DFT results

thermal ALD of IrSi on Si-terminated IrSi(011) (axes b < a < c) from IrCl3, then SiH2Cl2, doses: 10 Pa for 2 s then 100 Pa for 10 s, with 5 s purges
functional: a mean-field microkinetic model on RPBE//rev-vdW-DF2 (worse than guessing on published processes)
remark: this model missed its lab check; growth from the precursor alone may be false; some by-products' volatility is assumed; saturation is unsure, as dense layers rebuild the surface; unlimited, CVD-like growth from an endless supply of gas, off the film's composition; not yet steady
net areal density of Ir atoms added per cycle at 100 °C: 0.39 atoms/nm²
net areal density of Si atoms added per cycle at 100 °C: 0.00 atoms/nm²

Ir-on-Ir(111) thermal ALD recipe with the pulse order Ir(C5H4C2H5)(CO)2 → CH3OH, doses: 10 Pa for 2 s then 100 Pa for 10 s, with 5 s purges
functional: a mean-field microkinetic model on optB88-vdW//rev-vdW-DF2 (worse than guessing on published processes)
remark: this model missed its lab check; the precursor already loosens a ligand as it lands; the model has no sink for the precursor's carbon, so any that stays limits growth; unlimited, CVD-like growth from an endless supply of gas, with solid C favoured
net areal density of Ir atoms added per cycle at 200 °C: 0.77 atoms/nm²
net areal density of Ir atoms added per cycle at 300 °C: 42 atoms/nm²